Ca3MgTe2Br4 (space group R3m) by r²SCAN+rVV10 -> energy of formation -2.0 eV/atom